Computed values

compound; space group; case; theory; ΔE_sub [eV]
φ-AgIn2; I4/mcm; Ga-for-Ag substitution, 1/8 substitution; PBEsol; 0.19